{"compound": "CeTe3", "system": "sheet, +1% biaxial strain in its plane", "method": "LDA", "calculated energy gap [eV]": 0.0}
{"compound": "CuNi", "space_group": "R3̄m", "system": "at the lattice parameters of PdNi", "method": "LDA", "net magnetic moment μ [Bohr magnetons per atom]": 0.0}